Calculated properties

TiAl7 (space group Fm-3m)
functional: HSEsol
N(E) within ~0.4 eV of EF: 0.508 states/eV per atom

Nb2Ru3Ni3Al4 (space group P1)
functional: hybrid DFT (HSE06)
N(E) within ~0.4 eV of EF: 0.336 states/eV per atom

LaRhAl5 (space group P4/mmm), Zn-for-Al substitution (Zn_Al) (3-fold site), 1 in every 20 substituted
functional: DFT (r2SCAN)
N(E) within ~0.4 eV of EF: 0.277 states/eV per atom

IrGe4 (space group P3_121), Ru-for-Ir substitution (Ru_Ir), 1 in every 6 substituted
functional: hybrid DFT (HSE06)
energy of substitution: 0.38 eV

Mg14InBi (space group P4/mmm), neutral interstitial Mg (Mg_i), 32-atom host supercell
functional: DFT (PBEsol)
N(E) within ~0.4 eV of EF: 0.413 states/eV per atom

Pd3In (space group Pmmn)
functional: DFT (PBEsol)
compression modulus: 173 GPa

Pt9Ge5As (space group Cmcm), long dopant–dopant distance
functional: DFT (PBEsol)
N(E) within ~0.4 eV of EF: 0.386 states/eV per atom
E_int of the pair (< 0 for attraction): 0.040 eV

Sc2Pt4AlSi (space group Amm2), (010) surface plane, t_film = 8.8 Å
functional: DFT (r2SCAN)
work function φ: 4.11 eV

tungsten(VI) dichloride dioxide, S-for-Cl substitution (S_Cl) in a sheet, x_S = 25%
functional: HISS
remark: doubtful
computed largest eigenvalue gap in the neighborhood of the Fermi level: 1.805 eV

VCuAl (space group I4mm), neutral vanadium vacancy (Vac_V), 27-atom supercell, elemental reference states
functional: DFT (r2SCAN)
E_form: 1.85 eV

V3Ag2 (space group I4/mmm), Ti-for-vanadium substitution (Ti_V) (8-fold site), 1 in every 15 substituted
functional: hybrid DFT (HSE06)
N(E) within ~0.4 eV of EF: 0.597 states/eV per atom

lithium tetraiodogallate (space group I-4), neutral Li vacancy (V_Li), 48-atom host supercell
functional: hybrid DFT (HSE06)
computed largest eigenvalue gap in the neighborhood of the Fermi level: 3.341 eV
total spin magnetic moment of the cell: 1 μ_B
largest single-site spin moment (m_max): 0.114 μ_B

ScYAsBi (space group R3m)
functional: DFT (r2SCAN)
a-axis length: 4.150 Å
unit-cell edge length c: 20.71 Å
density ρ: 6.737 g cm⁻³
average nearest-neighbor distance: 2.878 Å
Bi–neighbour distance averaged over the 6 closest atoms: 3.056 Å

diphosphorus trisulfide (space group Pnma)
functional: rev-vdW-DF2
enthalpy of formation: -0.15 eV/atom
experiment: P2S3 (phase not stated): formation enthalpy = -19.2 kcal/mol (298 K)

TaCo6Al5 (space group Cmmm), (010) surface plane, t_film = 6.1 Å
functional: hybrid DFT (HSE06)
remark: doubtful
work function φ: 4.77 eV

CaB2H8 (space group P4_2/m), Ge-for-B substitution (Ge_B), 1 in every 8 substituted
functional: mBJ
total spin magnetic moment of the cell: 1 μ_B
largest single-site spin moment (m_max): 0.155 μ_B

Hf5Ru4Zn (space group P4/mmm), (101) surface plane, t_film = 12.6 Å
functional: hybrid DFT (HSE06)
computed VBM–CBM gap: 0.00 eV

ZrCoZn (space group P-62m), (10-10) surface plane, t_film = 17.6 Å
functional: MVS
computed VBM–CBM gap: 0.00 eV

TbNiSb2 (space group P4/nmm), (100) surface plane, t_film = 8.6 Å
functional: DFT (PBEsol)
average nearest-neighbor distance: 2.673 Å
film thickness measured between the outermost atomic centers: 7.061 Å
separation of the closest pair of atoms: 2.448 Å

Rh4Co (space group I4/m), (110) surface plane, t_film = 8.3 Å
functional: DFT (r2SCAN)
net magnetic moment μ: 1.10 μB per atom

ZrTiSi, (001) slab, film thickness ~7 Å, plane indexed on the ordered lattice
functional: WC
N(E) within ~0.2 eV of EF: 1.164 states/eV per atom

Cd4MnS4Se (space group I-4), (100) surface plane, t_film = 4.6 Å
functional: DFT (PBEsol)
computed VBM–CBM gap: 0.43 eV

TaW4S9Te (space group R3m), neutral W vacancy (V_W) (site 2 of 4), 45-atom supercell, elemental reference states
functional: r²SCAN+rVV10
E_form: 5.67 eV

thortveitite-type indium germanate (space group C2/m), Li-for-Ge substitution (Li_Ge), 1 in every 6 substituted
functional: DFT (PBEsol)
energy of substitution: 6.50 eV